We ran PBEsol on HSE06 geometries on a vacant aluminum site in α-Al2O3 (charge +3, spin 2, about C1 symmetry, nucleus: Al with 6 O at 1.82 to 1.94 Å, 1.9 Å from the atom with the most spin) (remark: a lower, rearranged state exists; the state is in doubt; the ground state is unsure) and found that its e²qQ/h of ²⁷Al is -2.86 MHz and its net spin within the atom's Voronoi cell is -0.006 electrons.